{"formula": "double perovskite Ba2NiMoO6", "xc": "r²SCAN+rVV10", "mass per unit volume [g/cm^3]": 6.77, "energy relative to the most stable decomposition products [meV/atom]": -49, "cohesive energy (E_coh) [eV atom⁻¹]": 5.83}
{"formula": "V6O13", "sg": "Cm", "xc": "DFT (r2SCAN)", "mass per unit volume [g/cm^3]": 3.63, "energy relative to the most stable decomposition products [meV/atom]": 63, "cohesive energy (E_coh) [eV atom⁻¹]": 5.95, "density of states at the Fermi level [per eV per atom]": 0.24, "experiment": "V6O13 (monoclinic, C2/m): density 3.9 g/cm³"}